{"formula": "antipolar orthorhombic (Pbca) Hf0.75Zr0.25O2 doped with 12.5 cat.% Y, charge-compensated by oxygen vacancies on 3.12% of the O sites", "case": "fully relaxed, single Hf21Zr7Y4O62 SQS", "xc": "r2SCAN+rVV10", "short lattice constant of the pseudocubic cell [angstrom]": 5.051, "intermediate-length cell edge in the pseudocubic setting [angstrom]": 5.116, "largest of the three pseudocubic cell lengths [angstrom]": 5.251}
{"formula": "polar orthorhombic Hf0.5Zr0.5O2 (space group Pca2₁)", "case": "epitaxially strained to the (011) plane of the polar phase at -1% biaxial strain, in its own lowest-energy orientation, single Hf16Zr16O64 SQS", "xc": "r²SCAN", "remark": "not checked against measurements", "short lattice constant of the pseudocubic cell [angstrom]": 5.052, "intermediate-length cell edge in the pseudocubic setting [angstrom]": 5.072, "largest of the three pseudocubic cell lengths [angstrom]": 5.214}
{"formula": "monoclinic (P21/c) ZrO2 with Y on 6.25% of the cation sites and Cl on 3.12% of the anion sites", "case": "stress-free, one quasi-random Zr30Y2O62Cl2 cell", "xc": "r²SCAN", "remark": "not checked against measurements", "short lattice constant of the pseudocubic cell [angstrom]": 5.181, "intermediate-length cell edge in the pseudocubic setting [angstrom]": 5.302, "largest of the three pseudocubic cell lengths [angstrom]": 5.306}
{"formula": "Y/W-codoped ZrO2 in the antipolar Pbca phase, 12.5 cation% Y and 6.25 cation% W", "case": "fully relaxed, single Zr26Y4W2O64 SQS", "xc": "PBEsol", "remark": "not checked against measurements", "short lattice constant of the pseudocubic cell [angstrom]": 5.050, "intermediate-length cell edge in the pseudocubic setting [angstrom]": 5.097, "largest of the three pseudocubic cell lengths [angstrom]": 5.264}